DFT results

With GGA-PBEsol, we obtain for CoGe [P-62m] a volume of 13.4 Å³ per atom.
Calculations on V$_2$TaMgO$_6$ [P1, triclinic] (double counting: following, bands: r2scan, kelvin: 600, wavelength: 633) with r2SCAN+DMFT at 600 K with no U on the anions yield a reflectivity at 633 nm (DMFT) of 16 %, a DMFT absorption coefficient at 633 nm of 4.4 per μm, an E(α = 5 μm⁻¹) in DMFT (insulator) of 2.2 eV and an α$_{sol}$ (200 nm film, DMFT) of 46 %.